Computed values

[a mean-field microkinetic model on r2SCAN+rVV10//rev-vdW-DF2 (worse than guessing on published processes)] thermal ALD Rh on Rh(111), pulse sequence [RhCl(PF₃)₂]2 → (CH₃)₂NNH₂, doses: 10 Pa for 2 s then 100 Pa for 10 s, with 5 s purges (remark: this model missed its lab check; the slab's lower magnetic state isn't used; self-limited growth, with solid C favoured; not yet steady): net Rh growth per cycle (400 °C) = 2.3 atoms/nm²